First-principles data

| formula | case | method | remark | I 3d5/2 core ionization energy (relative to the vacuum level of the surface with no adsorbate, calibrated using one experimental peak) [eV] |
|---|---|---|---|---|
| (0001) surface of β-Si3N4 with NH2 and NH coverages of 6.0 and 6.0 nm⁻² | I atom (in H7HfIN3Si; bonded to Si) of the adsorbed product of the step Hf-N-H* + SiH2I2 → Hf-N-SiH2I* + HI (earlier: HfCl4 binds at N-H and loses Cl as HCl, then NH3 replaces the grafted group's Cl with NH2, releasing HCl (three times)), adsorbate coverage of 0.67 per nm² | HSE06 ΔSCF on r2SCAN+rVV10 geometries | its lab check passed, but had no case like this; the product may have lower forms | 623.95 |